Calculated properties

Within r²SCAN, Sr₃Ca₄Sn₃N₂ [Cmmm] is found to have a plasma energy of 1.33 eV, a vF,rms of 3.63 ×10⁵ m/s, a ρ0λ product of 117 ×10⁻¹⁶ Ω m², a smallest principal plasma frequency of 0.78 eV, an ωp,max of 1.68 eV and a product of resistivity and electron mean free path along the most favourable axis of 75.8 ×10⁻¹⁶ Ω m².

Within r2SCAN+rVV10, AuSnSe₄ [C2/m] is found to have a plasma energy of 5.16 eV, a vF,rms of 9.33 ×10⁵ m/s, a ρ0λ product of 17.7 ×10⁻¹⁶ Ω m², a smallest principal plasma frequency of 1.70 eV, an ωp,max of 6.44 eV and a product of resistivity and electron mean free path along the most favourable axis of 11.5 ×10⁻¹⁶ Ω m².

Within r²SCAN, TiMoAl₆ [P4/mmm] is found to have a plasma energy of 1.93 eV, a vF,rms of 3.16 ×10⁵ m/s, a ρ0λ product of 45.7 ×10⁻¹⁶ Ω m², a smallest principal plasma frequency of 1.91 eV, an ωp,max of 1.98 eV and a product of resistivity and electron mean free path along the most favourable axis of 45.1 ×10⁻¹⁶ Ω m².

Sc3Pd2Al4 [C2/m] was studied in r²SCAN, where its plasma energy equals 2.82 eV, its vF,rms equals 3.54 ×10⁵ m/s, its ρ0λ product equals 23.6 ×10⁻¹⁶ Ω m², its smallest principal plasma frequency equals 2.49 eV, its ωp,max equals 3.18 eV and its product of resistivity and electron mean free path along the most favourable axis equals 20.8 ×10⁻¹⁶ Ω m².